Calculated properties

Formula  Symmetry  Case  Theory  Remark  Result
SnSc2  I4/mmm  -  DFT-PBEsol  -  bulk modulus 69 GPa
Ac4N2O2BrCl  Cm  -  DFT-r2SCAN  -  static dielectric constant κ 12.0
PdKCsICl3  Pm  -  DFT-r2SCAN  -  atomic volume 35.8 Å³/atom
Sn2GaMgBa  I-4m2  -  DFT-PBEsol  -  elastic constant C33 56.79 GPa; elastic constant C44 7.04 GPa; ν (Hill average) 0.384; polycrystalline longitudinal sound velocity 3.135 km/s; transverse acoustic velocity v_T in polycrystalline form 1.361 km/s; θ_D^el 151.2 K
BiInRb2  Cmcm  -  SG4  -  atomic volume 40.4 Å³/atom
Mo2ZrTe6  P-31m  -  rVV10  -  enthalpy of formation -0.26 eV per atom
B2PAs  I-42d  -4.5% strain along the [110] axis, no transverse cell relaxation  EV93  doubtful  mean high-frequency relative permittivity 9.426; orientationally averaged refractive index in the long-wavelength limit 3.070
Hf2Sc2O7  C2/m  -  DFT-HSE06  -  enthalpy of formation -3.54 eV per atom
NaKSbH  P3m1  -  SOGGA  doubtful  mean high-frequency relative permittivity 6.262; orientationally averaged refractive index in the long-wavelength limit 2.502
ZnTlAsSe  R3m  -  DFT-HSE06  -  enthalpy of formation -0.34 eV per atom
Mo2TiTa  C2/m  -  DFT-HSE06  without LO-TO splitting  highest-frequency Γ mode without LO–TO splitting 260 cm^-1
NiHf6Ge2  P-62m  uniaxial [0001] strain of +1%  DFT-PBEsol  without LO-TO splitting  highest-frequency Γ mode without LO–TO splitting 221 cm^-1
Hg5Mg2S7  R3m  +3% shear deformation between [0001] and [1-100]  DFT-r2SCAN  -  lowest q = 0 optical phonon frequency ν_opt (minus sign if imaginary) 15.27 cm^-1
Pd4VTa5  Cmmm  -  PET-MAD-S 1.6 (machine-learned potential)  -  transverse acoustic velocity v_T in polycrystalline form 1.889 km/s; θ_D^el 250.2 K
AlGaHgS3Se  P1  (010) plane strained biaxially by -1%  DFT-r2SCAN  -  lowest q = 0 optical phonon frequency ν_opt (minus sign if imaginary) 50.86 cm^-1; mean high-frequency relative permittivity 6.057; orientationally averaged refractive index in the long-wavelength limit 2.461
RbKS  P6_3/mmc  -  MN15-L  -  m_h* (harmonic average over directions) 0.875 m_e